Computed values

ZrNiPd2 (P4/mmm) by r2SCAN -> spectral reflectance R(λ) at 450 nm 59 %, spectral reflectance R(λ) at 550 nm 64 %, spectral reflectance R(λ) at 633 nm 66 %, spectral reflectance R(λ) at 650 nm 65 %
tetragonal CaRu₄B₄ (#86) by r2SCAN -> spectral reflectance R(λ) at 450 nm 48 %, spectral reflectance R(λ) at 550 nm 47 %, spectral reflectance R(λ) at 633 nm 46 %, spectral reflectance R(λ) at 650 nm 46 %
BaZn3Al4 (P4/mmm) by r2SCAN -> spectral reflectance R(λ) at 450 nm 64 %, spectral reflectance R(λ) at 550 nm 57 %, spectral reflectance R(λ) at 633 nm 59 %, spectral reflectance R(λ) at 650 nm 58 %
orthorhombic Ca₃Ga₃Si₂ (#63) by r2SCAN -> spectral reflectance R(λ) at 450 nm 49 %, spectral reflectance R(λ) at 550 nm 46 %, spectral reflectance R(λ) at 633 nm 44 %, spectral reflectance R(λ) at 650 nm 45 %
tetragonal BaPdO₂ (#123) by r2SCAN -> spectral reflectance R(λ) at 450 nm 20 %, spectral reflectance R(λ) at 550 nm 15 %, spectral reflectance R(λ) at 633 nm 12 %, spectral reflectance R(λ) at 650 nm 14 %
trigonal Zr₈O₂N (#164) by r2SCAN -> spectral reflectance R(λ) at 450 nm 51 %, spectral reflectance R(λ) at 550 nm 55 %, spectral reflectance R(λ) at 633 nm 54 %, spectral reflectance R(λ) at 650 nm 54 %
monoclinic Mg₈IrAg₂ (#12) by r2SCAN -> spectral reflectance R(λ) at 450 nm 67 %, spectral reflectance R(λ) at 550 nm 67 %, spectral reflectance R(λ) at 633 nm 62 %, spectral reflectance R(λ) at 650 nm 64 %
monoclinic Sn₄SeS₅ (#12) by r2SCAN+rVV10 -> spectral reflectance R(λ) at 450 nm 35 %, spectral reflectance R(λ) at 550 nm 34 %, spectral reflectance R(λ) at 633 nm 30 %, spectral reflectance R(λ) at 650 nm 29 %
cubic CaYIr₄ (#216) by r2SCAN -> spectral reflectance R(λ) at 450 nm 70 %, spectral reflectance R(λ) at 550 nm 72 %, spectral reflectance R(λ) at 633 nm 71 %, spectral reflectance R(λ) at 650 nm 72 %
monoclinic Mg₂Pd₃P₂ (#12) by r2SCAN -> spectral reflectance R(λ) at 450 nm 40 %, spectral reflectance R(λ) at 550 nm 47 %, spectral reflectance R(λ) at 633 nm 48 %, spectral reflectance R(λ) at 650 nm 49 %
monoclinic Mg₃Zn₃Ga (#12) by r2SCAN -> spectral reflectance R(λ) at 450 nm 80 %, spectral reflectance R(λ) at 550 nm 78 %, spectral reflectance R(λ) at 633 nm 76 %, spectral reflectance R(λ) at 650 nm 76 %
Ca3PtAl3Ge2 (P-62m) by r2SCAN -> spectral reflectance R(λ) at 450 nm 43 %, spectral reflectance R(λ) at 550 nm 53 %, spectral reflectance R(λ) at 633 nm 49 %, spectral reflectance R(λ) at 650 nm 49 %
tetragonal WMo₄Si₃ (#140) by r2SCAN -> spectral reflectance R(λ) at 450 nm 57 %, spectral reflectance R(λ) at 550 nm 51 %, spectral reflectance R(λ) at 633 nm 53 %, spectral reflectance R(λ) at 650 nm 55 %
ThRh4B4 (P42/nmc) by r2SCAN -> spectral reflectance R(λ) at 450 nm 47 %, spectral reflectance R(λ) at 550 nm 48 %, spectral reflectance R(λ) at 633 nm 48 %, spectral reflectance R(λ) at 650 nm 48 %
tetragonal LaIr₄Si₂ (#136) by r2SCAN -> spectral reflectance R(λ) at 450 nm 57 %, spectral reflectance R(λ) at 550 nm 53 %, spectral reflectance R(λ) at 633 nm 52 %, spectral reflectance R(λ) at 650 nm 53 %
tetragonal Sc₄MgCo₃ (#123) by r2SCAN -> spectral reflectance R(λ) at 450 nm 50 %, spectral reflectance R(λ) at 550 nm 47 %, spectral reflectance R(λ) at 633 nm 46 %, spectral reflectance R(λ) at 650 nm 46 %